Calculated properties

Task: estimate the G0W0@r2SCAN (with r2SCAN's spin-orbit coupling added) result for Bi2SiO5 [Cmc21].
Answer: calculated min. direct gap (G0W0, incl. SOC) 4.22 eV and calculated G0W0+SOC direct–fundamental gap difference 0.05 eV

Task: estimate the G0W0@r2SCAN (with r2SCAN's spin-orbit coupling added) result for Mg2Ta2O7 [P21/c].
Answer: calculated min. direct gap (G0W0, incl. SOC) 5.86 eV and calculated G0W0+SOC direct–fundamental gap difference 0.08 eV

Task: estimate the G0W0@r2SCAN (with r2SCAN's spin-orbit coupling added) result for rhombohedral ordered MgSe₀.₈S₀.₂ [#166].
Answer: calculated min. direct gap (G0W0, incl. SOC) 4.30 eV and calculated G0W0+SOC direct–fundamental gap difference 0.81 eV

Task: estimate the G0W0@r2SCAN result for tetragonal Li₂CaSiO₄ [#121].
Answer: calculated min. direct gap (G0W0, incl. SOC) 9.12 eV and calculated G0W0+SOC direct–fundamental gap difference 0.48 eV